1. AlSbO4(011) surface (P2_12_12, No. 18): r²SCAN+rVV10 surface energy σ 1.64 J/m^2
2. antiperovskite Sr3GeO (Pnma, No. 62): r²SCAN+rVV10 ρ 4.59 g cm⁻³, decomposition energy (negative if stable) -22 meV/atom, cohesive energy (E_coh) 4.19 eV/atom
3. BaBi2Se4 (R-3m, No. 166): DFT-HSE06 calculated bandgap 1.13 eV
4. CuInSi4P4 (P1, No. 1): DFT-HSE06 HSE06 bulk modulus 92 GPa, shear modulus calculated with the HSE06 hybrid functional 57 GPa, Young's modulus calculated with HSE06 142 GPa
5. PbCdZn4BeIn8Se20 (I-4, No. 82): r²SCAN+rVV10 E_form -0.68 eV/atom
6. Hf2Zr4Pb2SnC4 (P-6m2, No. 187): DFT-r2SCAN ρ 9.49 g cm⁻³, decomposition energy (negative if stable) 24 meV/atom, cohesive energy (E_coh) 6.58 eV/atom, D(E_F) 0.25 per eV per atom
7. TiV2MoO10 (Pc, No. 7): r²SCAN+rVV10 compression modulus 44 GPa
8. TaAgAl(001) surface (Cmme, No. 67): DFT-r2SCAN surface energy σ 0.89 J/m^2